Q: What does transition-state theory on RPBE//r²SCAN+rVV10 give for the reaction TaCl5 → TaCl4* + Cl* (dissociative adsorption) on bare Co(0001) (0.84 nm² cell) (remark: r2SCAN+rVV10 missed its lab check on barriers)?
A: The log10 of the rate constant in s⁻¹ from the adsorbed state at 100 °C is 11.3, the log10 of the rate constant in s⁻¹ from the adsorbed state at 200 °C is 11.6, the log10 of the rate constant in s⁻¹ from the adsorbed state at 300 °C is 11.7 and the log10 of the rate constant in s⁻¹ from the adsorbed state at 400 °C is 11.8.